Formula & Symmetry & Case & Theory & Remark & E_vac − EF [eV] & experiment \\
\hline
BaPt₂As₂(100) surface & I4/mmm, no. 139 & t_film = 8.9 Å & vdW-DF3-opt2 & - & 4.1 & - \\
body-centered cubic V(001) surface & - & t_film = 7.4 Å & r2SCAN+rVV10 & doubtful: a missing or small moment may come from starting with too little spin, or none & 3.8 & V (bcc, Im-3m): work function = 4.3 eV (photoelectric emission) \\
MgZnGa(11-20) surface & P-6m2, no. 187 & t_film = 13.0 Å & r2SCAN & - & 4.3 & - \\
Hf₆C₃N₂O(100) surface & C2/m, no. 12 & t_film = 20.5 Å & HSE06 & - & 2.2 & - \\
Mn2Pt5Zn & - & (100) film, about 8 Å thick ({110} on the underlying cubic axes) & r2SCAN & - & 4.6 & - \\
Pt₇ZnSi₂(100) surface & I4/mmm, no. 139 & t_film = 3.9 Å & HSE06 & - & 5.2 & - \\
HfCoNiIn(110) surface & F-43m, no. 216 & t_film = 6.6 Å & HSE06 & doubtful & 4.2 & - \\
BaSr₂Pd(001) surface & Cmcm, no. 63 & t_film = 5.2 Å & r2SCAN & - & 2.4 & - \\
MnB₄(010) surface & Pnnm, no. 58 & t_film = 16.0 Å & mBEEF & doubtful & 5.9 & - \\
W5Mo4 & - & (100) film, about 9 Å thick, with Co for the outermost W & r2SCAN & - & 4.2 & - \\
NbCu2 & - & (110) film, about 10 Å thick ({100} on the underlying cubic axes) & r2SCAN & - & 4.2 & - \\
TaMnPt₂(100) surface & I4/mmm, no. 139 & t_film = 5.8 Å & PBEsol & - & 4.8 & - \\
AuGa(11-20) surface & P6₃/mmc, no. 194 & t_film = 3.8 Å & r2SCAN+SOC & - & 4.9 & - \\
NiCuAl₂(110) surface & P4/mmm, no. 123 & t_film = 8.2 Å & PBEsol & - & 4.7 & - \\
TiNb₂N₃(11-20) surface & P-6m2, no. 187 & t_film = 5.8 Å & r2SCAN & - & 4.0 & - \\
ZrTiSe₂Te₂ & Pm, no. 6 & free-standing 2D crystal, 2-layer & HISS & - & 5.1 & - \\
Co2AgCu & I4/mmm & (100) surface, 8.9 Å film & HSE06 & - & 4.1 & - \\
LiSrP(11-20) surface & P-6m2, no. 187 & t_film = 4.2 Å & PBEsol & doubtful & 2.1 & - \\
TiNbCAs(11-20) surface & P-3m1, no. 164 & t_film = 4.9 Å & r2SCAN & - & 4.2 & - \\
RbCuTe₃(001) surface & C2/c, no. 15 & t_film = 15.4 Å & r2SCAN+SOC & - & 4.8 & - \\
La2AuZnSi2 & P-6m2 & (11-20) surface, 10.6 Å film & r2SCAN+SOC & - & 3.6 & - \\
CeNi2As2 & P4/nmm & (100) surface, 4.2 Å film & PBEsol & - & 4.2 & - \\
Ti₂Sn(001) surface & Cmcm, no. 63 & t_film = 11.1 Å & HSE06 & - & 4.2 & - \\
InGaAl₂N₄(010) surface & C2/m, no. 12 & t_film = 7.5 Å & r2SCAN & - & 4.6 & - \\
WGe2 & Pnma & (001) surface, 17.1 Å film & BEEF-vdW & - & 4.3 & - \\
MgLa₃Al(001) surface & Cmcm, no. 63 & t_film = 5.4 Å & HSE12 & - & 3.1 & - \\
CuSn4 & P4/nbm & (100) surface, 12.6 Å film & PBEsol & doubtful: this method may have relaxed the cell to another structure than the given one & 4.2 & - \\
CrIr₅ & - & film with its surfaces parallel to the (10-10) planes, approximately 12 Å in thickness, {11-20}-oriented in the parent hexagonal frame, cobalt in place of the outermost iridium & r2SCAN & doubtful: the cells may be in different spin or electronic states, so their differences needn't come from the stated change & 4.4 & - \\
Ti3Zn2N & P4132 & (001) surface, 6.8 Å film & PBEsol & - & 3.8 & - \\
Hf₂Ta₂C₃(11-20) surface & R3m, no. 160 & t_film = 8.0 Å & BEEF-vdW & - & 3.7 & - \\
Rh4Ni & Immm & (001) surface, 13.2 Å film & HSE06 & - & 4.8 & - \\
HfTi₂N₂(100) surface & Immm, no. 71 & t_film = 9.3 Å & HSE06 & - & 3.1 & - \\